Computed values

With r2SCAN meta-GGA, we obtain for a C-on-S substitution in InS (space group Pnnm) (6.25% C) a computed widest DOS gap near the Fermi level EF of 1.458 eV and a computed E_LUMO − E_HOMO of 0.379 eV. Experimentally, undoped InS (orthorhombic, Pnnm) has a band gap of 1.9 eV. With HSE06 hybrid DFT, we obtain for a neutral vacancy on the N sublattice (next to 4 Cr and 2 Ti) in CrTi₃C₂N₂ (space group P4mm) (32-atom cell) a near-Fermi-level density of states (DOS, window half-width ≈ 0.4 eV) of 0.146 states/eV per atom, a net spin magnetic moment per cell of 0.000 μB and a largest atomic spin magnetic moment of 2.699 μB.